LDA run on SnGe2SiO8 (C2/m), -3% biaxial strain in the (001) plane finished: hole conductivity effective mass (directional harmonic mean) = 1.525 m_0, strain energy = 21.98 meV atom⁻¹, mean biaxial stress (tension positive) = -12.73 GPa
MACE-MPA-0 (machine-learned potential) run on orthorhombic RhCo11 (Pmm2) finished: K_0 = 202 GPa
MACE-MPA-0 (machine-learned potential) run on Nb2AsP (Cc), -1.6% biaxial strain in the (001) plane finished: strain energy = 10.47 meV atom⁻¹, mean biaxial stress (tension positive) = -6.579 GPa
PBEsol run on ScZnAlO4 (R3m), -2% biaxial strain in the (0001) plane finished: lattice constant a = 3.154 Å, c lattice constant = 25.70 Å, crystal density = 4.530 g/cc, average nearest-neighbor distance ⟨d_NN⟩ = 1.917 Å, shortest Zn–neighbor distance in the first coordination shell = 1.945 Å, first-shell Zn bond distance (max.) = 1.961 Å
PBE run on VSnSe4, freestanding sheet finished: electronic DOS in a window of about ±0.2 eV centered on the Fermi energy = 0.505 states/eV per atom, spin polarization near E_F = 67.55 %, largest atomic spin magnetic moment = 1.064 μB
PET-OMat-S (machine-learned potential) run on Al2TaNbN4O2 (P1) finished: volume per atom = 16.5 Å³/atom
PBEsol run on Be2C (Fm-3m), +1.6% biaxial strain in the (110) plane finished: strain energy = 5.630 meV atom⁻¹, mean biaxial stress (tension positive) = 8.205 GPa
PBE run on trigonal Co3Pd5Ni2 (P3m1), +3% uniaxial strain along [11-20] finished: theoretical VBM–CBM gap = 0.00 eV
PBEsol run on hexagonal Mg3Pb (P63/mmc) finished: electronic DOS in a window of about ±0.2 eV centered on the Fermi energy = 0.437 states/eV per atom
GW (G₀W₀@PBE) run on cubic NaCaIn3P4 (P-43m) finished: theoretical min. direct gap = 0.809 eV
r2SCAN run on MnP-type PdSi (Pnma) finished: electronic DOS in a window of about ±0.4 eV centered on the Fermi energy = 0.258 states/eV per atom
PBE run on Ti2Ni2AlP (R3m) finished: m_e* = 0.88 m_0
HSE06@PBE run on monoclinic LuGa2AlO6 (Cm) finished: theoretical min. direct gap = 5.075 eV
r2SCAN run on trigonal PbGa2H2 (P-3m1) (remark: doubtful) finished: average nearest-neighbor distance ⟨d_NN⟩ = 1.860 Å, c lattice constant = 4.734 Å
PET-OMat-S (machine-learned potential) run on hexagonal Ba4OBr6 (P63mc), -2.25% uniaxial strain along [0001] finished: strain energy = 1.484 meV atom⁻¹, tension-positive uniaxial stress = -0.595 GPa
EAM (force field) run on rhombohedral Fe3Co (R-3m), -0.5% uniaxial strain along [11-20] finished: volume per atom = 11.6 Å³/atom